First-principles data

Formula  System  Functional  Remark  Result
alpha-cristobalite SiO2 (101) surface carrying 4.9 × 10¹⁴ single silanols/cm²  band of the torsion of OH bonded to Si (one mode per cell) at the reacting site after the step O-HfCl(OH)2* + H2O → O-Hf(OH)3* + HCl (earlier: HfCl4 binds at O-H and loses Cl as HCl, then H2O replaces the grafted group's Cl with OH, releasing HCl (twice)), 1.6 nm² cell  PBEsol  not checked against measurements; the product may have lower forms; rough, from few k-points  IR intensity per cell summed over both in-plane directions 150 km/mol
otherwise H-covered Si(110)  band of the Si-H stretch of SiH2 bonded to C and Ge (2 modes per cell) at the reacting site after the step SiH3CH3(g) → SiH2CH3* + H* (at two bonded surface atoms (bare Ge and bare Ge)), 1.3 nm² cell  rev-vdW-DF2  not checked against measurements; the product may have lower forms  surface-normal component of the infrared intensity per cell 4.0 km/mol
β-Si3N4(10-10) with 4.5 NH2 and 4.5 NH per nm²  band of the wag of NH2 bonded to Si (mixed with the bend of NH bonded to Hf and Si; motion of the slab's own bonds; the lower in wavenumber of 2 such; one mode per cell) at the reacting site after the step N-H* + HfCl4 → N-HfCl3* + HCl, 1.3 nm² cell  r2SCAN+rVV10  not checked against measurements; the product may have lower forms  surface-normal component of the infrared intensity per cell 11 km/mol
amorphous InGaZnO4 slab bearing 6.9 OH per square nanometer of surface  band of the bend of OH bonded to Ga (the lower in wavenumber of 2 such; one mode per cell), 1.2 nm² cell  rev-vdW-DF2  not checked against measurements; one small patch, and a learned potential made the glass  surface-normal component of the infrared intensity per cell 8.5 km/mol
bare Ru(0001) surface  band of the C-H stretch of CH3 bonded to N (the lower in wavenumber of 2 such; 2 modes per cell) at the reacting site before the step NMe2* → NMe* + CH3* (earlier: NMe2 is adsorbed alone), 1.0 nm² cell  PBEsol  not checked against measurements  surface-normal component of the infrared intensity per cell 17 km/mol